elementary step SiHN(C(CH3)(NCH3))(CH3)* → SiH* + Me-amd* on the (111) surface of rhodium, Me-amd: N,N'-dimethylacetamidinate / r²SCAN+rVV10//rev-vdW-DF2 (remark: not checked against measurements; the slab's lower magnetic state isn't used) / reaction energy at infinite separation of the adsorbed species: -0.12 eV
bare Mo(110), reaction Mo(PhEt)2 → C16H19Mo* + H* (by C-H scission; Mo(PhEt)2 = bis(ethylbenzene)molybdenum) at a full inhibitor layer of pyridine (bound by pyridine → C5H4N* + ½ H2; 4.6 per nm²), less one molecule per cell,, 1.54 nm² cell, gas at 10 Pa / transition-state theory on r²SCAN+rVV10 (remark: not checked against measurements; a spectator ligand has slipped on or left its metal; a structure isn't fully relaxed; with estimated vibrations) / base-10 logarithm of the reactive sticking coefficient, 250 °C: -15.0
the second transition state in the aqueous oxidation of the Si-Si bond of Si(SiH3)2(OH)-SiH3 (a cluster model of silicon) by ClO⁻, 3 further explicit waters, etchant at 1 mol/L, multistep oxidation; at this point: Si-O forms, Si-Si breaks and O-Cl breaks / ωB97M-V/SMD//B3LYP-D4 / WBI of the Si–Si bond to the leaving group: 0.80 / charge of the central Si in Knizia's intrinsic atomic orbital scheme: 0.44 e / IAO atomic charge on the departing Si atom: 0.57 e / Wiberg bond index (WBI) for the incipient Si–O bond: 0.09
electron-impact ion-pair formation from gas-phase Sn(OH)3 yielding Sn(OH)2⁺ and OH⁻ / B2GP-PLYP-D3(BJ)//ωB97X-D3(BJ) (remark: not checked against measurements) / thermodynamic threshold energy at 0 K: 9.46 eV
the reaction Al(CH3CH(CH2)CH3)3I* + Cu* → Al(CH3CH(CH2)CH3)2I* + Cu(CH3CH(CH2)CH3)* on Al-terminated θ-CuAl2(001) / optB88-vdW//rev-vdW-DF2 (remark: the same calculation in rev-vdW-DF2 missed its lab check; the surface itself rearranges; the saddle is only one stage's, and another may be higher; DFT didn't follow the whole path; the saddle is mainly another motion than the bond's breaking) / activation barrier with respect to the separately adsorbed reactants: 0.55 eV
gaseous As(SiH3)3 / PBE0-D3(BJ) / d_As-Si (central atom-ligand bond): 2.355 Å / intrinsic atomic orbital partial charge on the central arsenic: -0.26 e / atoms-in-molecules (AIM) charge of the central As atom: -1.30 e
(0001)-oriented β-Si3N4 covered by OH and NH species at respective areal densities of 6.0 and 6.0 per nm², etch step (*N)2(*NH)SiF + HF(g) → (*N)2SiF2···*NH2 (HF adding across the Si-N back bond (to *NH), with a neighbouring group of the surface as the proton's relay), 1.50 nm² surface cell / transition-state theory on rev-vdW-DF2//r²SCAN+rVV10 (remark: r2SCAN+rVV10 missed its lab check on barriers; the surface is metastable, as it has a lower form) / base-10 logarithm of the reaction rate in s⁻¹ per unoccupied site, starting from the gaseous reactant at 1 Torr and 25 °C: -9.5 / base-10 logarithm of the reaction rate in s⁻¹ per unoccupied site, starting from the gaseous reactant at 1 Torr and 250 °C: -4.6 / base-10 logarithm of the reaction rate in s⁻¹ per unoccupied site, starting from the gaseous reactant at 1 Torr and 600 °C: -2.0 / log10(k/s⁻¹) for barrier crossing from the adsorbed state at 25 °C: -7.4 / log10(k/s⁻¹) for barrier crossing from the adsorbed state at 250 °C: 0.9 / log10(k/s⁻¹) for barrier crossing from the adsorbed state at 600 °C: 5.3
OH/4H-SiC(0001) (1 OH on every top-layer Si), Zr atom (in C8H26N4Zr; bonded to 4 N, and to 3 O of the surface) of reacted Zr(NMe2)4 (turned into C8H26N4Zr (with H2 from the slab, on O)), adsorption density 1.02 nm⁻² / r²SCAN on r²SCAN+rVV10 geometries (remark: an idealized termination; other products may be lower) / ground-state Bader charge of Zr: 2.51 e / Bader charge on Zr in the core-hole state, including the charge of the hole: 2.44 e / gain in QTAIM electron population of the adsorbate due to the core hole (exaggerates the charge transfer): 0.30